Computed values

1. (13-1)-oriented V3NaO7 surface (C2, monoclinic): r2SCAN surface energy 0.76 J/m2
2. (10-11)-oriented Al3ZnZr2 surface (R-3m, rhombohedral): r2SCAN surface energy 1.76 J/m2
3. (081)-oriented Cr5B6 surface (Cmmm, orthorhombic): r2SCAN surface energy 2.75 J/m2
4. (100)-oriented Zr5ScN4 surface (C2/m, monoclinic): PBEsol surface energy 1.59 J/m2
5. Nb2Ir (P42/mnm), (210) surface: r²SCAN+rVV10 surface energy 3.12 J/m2
6. (001)-oriented Cu3PdLa4 surface (Pm, monoclinic): r2SCAN surface energy 0.96 J/m2
7. EuH2 (Pnma), (100) surface: r2SCAN surface energy 0.66 J/m2
8. (001)-oriented Al2Ru2CaB surface (P4/mmm, tetragonal): PBEsol surface energy 1.24 J/m2
9. (10-14)-oriented Al2SrAs2O7 surface (R32, rhombohedral): r2SCAN surface energy 0.95 J/m2
10. (111)-oriented C15 Al2Ca surface: r2SCAN surface energy 1.03 J/m2
11. NaIn3As2Se2 (P-4m2), (100) surface: r²SCAN+rVV10 (remark: may be polar) surface energy 0.63 J/m2
12. ZrNb2C3 (Immm), (103) surface: r2SCAN surface energy 1.59 J/m2
13. Sb3Se4 (R-3m), (0001) surface: r²SCAN+D4 surface energy 0.13 J/m2
14. (100)-oriented Zn2Mg5La surface (Immm, orthorhombic): r2SCAN surface energy 0.91 J/m2
15. PtCu2Zn (P4/mmm), (221) surface: r2SCAN surface energy 1.69 J/m2
16. (103)-oriented Ni2CaP2 surface (I4/mmm, tetragonal), no spin: r2SCAN surface energy 0.96 J/m2
17. (100)-oriented AlTi6Sb surface (Pm-3, cubic): r2SCAN surface energy 1.70 J/m2
18. Cd2GeO4 (Pnma), (100) surface: r2SCAN surface energy 0.62 J/m2
19. (130)-oriented cadmium metagermanate surface (C2/c, monoclinic): r2SCAN surface energy 0.81 J/m2
20. (001)-oriented MgCaSrTeO6 surface (Pc, monoclinic): r2SCAN surface energy 1.40 J/m2
21. (111)-oriented Ti5Ge4 surface (Pnma, orthorhombic): r2SCAN surface energy 1.84 J/m2
22. (221)-oriented IrNb2B2 surface (Pnnm, orthorhombic): r2SCAN surface energy 2.63 J/m2
23. (211)-oriented cubic dinitrogen tetraoxide surface (Im-3, cubic): r²SCAN+rVV10 surface energy 0.16 J/m2
24. (10-10)-oriented TaHfScO6 surface (P321, trigonal): r2SCAN surface energy 1.36 J/m2